Simulation summary

4H-SiC (P63mc), As on Si's site next to vanadium (V, which isn't a vacancy) on Si's site, on the hexagonal site of Si and the quasi-cubic site of Si, net spin 1 μB at charge +1 and 2 μB at charge 0
functional: HISS
mass-weighted displacement ΔQ between the charge states (+1/0): 0.67 amu^½ Å
largest displacement of an atom between the charge states (+1/0): 0.07 Å

MgZn3Se4 (P-43m), interstitial Co, an ordered alloy
functional: r2SCAN with HSE06 band edges
remark: a lower state may be missing; a further charge may be stable
highest stable charge: 2 e
lowest stable charge: 0.00 e

amorphous InGaO_x (In/Ga = 1/2), O atom (neighbours Ga at 1.84 Å (which has 5 O), Ga at 1.85 Å (5 O), In at 2.17 Å (6 O)), no defects, quench #6, broadening = 1 eV, energy calibrated to expt. ZnO peak
functional: r2SCAN with a full core hole
remark: not checked against measurements; a learned potential made the glass
peak cross-section of the O K-edge absorption (1st of 4 peaks): 0.97 Mb
peak cross-section of the O K-edge absorption (2nd of 4 peaks): 0.88 Mb
peak cross-section of the O K-edge absorption (3rd of 4 peaks): 0.84 Mb
peak cross-section of the O K-edge absorption (4th of 4 peaks): 0.38 Mb

polar orthorhombic Hf0.5Zr0.5O2 (space group 29) with cation-site Zn at 3.12% and compensating O vacancies on 1.56% of the O sublattice, (001) film, -2% biaxial strain, one Zr16Hf15ZnO63 SQS, lowest-barrier unconstrained switching path found, 32 f.u.
functional: HSE06 on r2SCAN+rVV10 geometries
remark: not checked against measurements; the path passes a structure below both polar states
switching barrier: 31.9 meV per formula unit